Computed values

We ran EAM (force field) on the (100) surface of PdCu8 (space group I4/mmm) (3.8 Å film) and found that its surface energy per unit area is 1.76 J/m^2. We ran DFT (LDA) on the (010) surface of Ti5In (space group Amm2) (4.4 Å film) (remark: doubtful: it includes the strain energy of another functional's geometry) and found that its surface energy per unit area is 1.91 J/m^2. When the (101) surface of Ta5Rh4Pd (space group P4/mmm) (11.2 Å film) is calculated with HSE03 (remark: doubtful: it includes the strain energy of another functional's geometry), the surface energy per unit area is 2.72 J/m^2. When ordered Sn0.4Ge0.6Te(0 1 0) (space group Cm, No. 8) (6.4 Å slab) is calculated with DFT (PBEsol), the surface energy per unit area is 0.43 J/m^2. When the (010) surface of Sr2HfTe4 (space group Pbam) (13.1 Å film) is calculated with DFT (r2SCAN), the surface energy per unit area is 0.50 J/m^2. When intermetallic Hf6CuZn5(0 0 1) (space group Immm, No. 71) (13.8 Å slab) is calculated with hybrid DFT (HSE06) (remark: doubtful: it includes the strain energy of another functional's geometry), the surface energy per unit area is 1.90 J/m^2. When the (110) surface of LiTl (space group Pm-3m) (21.7 Å film) is calculated with rev-vdW-DF2 (remark: doubtful: it includes the strain energy of another functional's geometry), the surface energy per unit area is 0.54 J/m^2. When intermetallic TaRu2In(1 1 0) (space group Fm-3m, No. 225) (4.5 Å slab) is calculated with PET-OMAD-S (machine-learned potential), the surface energy per unit area is 1.97 J/m^2. We ran hybrid DFT (HSE06) on intermetallic Lu2Au2Sn(1 0 0) (space group P42/mnm, No. 136) (11.6 Å slab) (remark: doubtful: it includes the strain energy of another functional's geometry) and found that its surface energy per unit area is 1.32 J/m^2. When the (110) surface of Ba8Pt3Pd2 (space group C2/m) (22.9 Å film) is calculated with DFT (r2SCAN), the surface energy per unit area is 0.45 J/m^2. We ran DFT (r2SCAN) on the (1 0 0) surface of Y4Ga2O (yttrium gallium oxide) (space group I4/mmm, No. 139) (11.2 Å slab) and found that its surface energy per unit area is 1.17 J/m^2. When the (001) surface of PtAg8 (space group I4/mmm) (6.0 Å film) is calculated with hybrid DFT (HSE06) (remark: doubtful: it includes the strain energy of another functional's geometry), the surface energy per unit area is 0.97 J/m^2.